{"formula": "Ir2PtNi", "sg": "Pmm2", "xc": "MACE-MPA-0 (machine-learned potential)", "cell volume per atom [Å3/atom]": 14.0}
{"formula": "IAtCl2", "sg": "P-1", "xc": "PET-MAD-S 1.6+D3(BJ) (machine-learned potential)", "cell volume per atom [Å3/atom]": 34.8}
{"formula": "HfZrCu2Ga2", "sg": "P-3m1", "xc": "PET-OMAD-S (machine-learned potential)", "cell volume per atom [Å3/atom]": 15.9}
{"formula": "tribromofluoromethane", "sg": "Pnma, no. 62", "xc": "rVV10", "cell volume per atom [Å3/atom]": 25.1}
{"formula": "CdRuNi2C", "sg": "P4/mmm, no. 123", "case": "+4.5% uniaxial strain along [100]", "xc": "r²SCAN", "cell volume per atom [Å3/atom]": 12.2}
{"formula": "Mo4Rh8Co3Ni", "sg": "Cm, no. 8", "xc": "HSE", "remark": "doubtful", "cell volume per atom [Å3/atom]": 13.4}
{"formula": "Y4Co2InGa3", "sg": "Cm, no. 8", "case": "-1.5% uniaxial strain along [010]", "xc": "GGA-PBEsol", "cell volume per atom [Å3/atom]": 20.4}
{"formula": "Pb2SnS3", "sg": "Immm, no. 71", "case": "started as Immm", "xc": "SevenNet-0 (machine-learned potential)", "cell volume per atom [Å3/atom]": 26.4}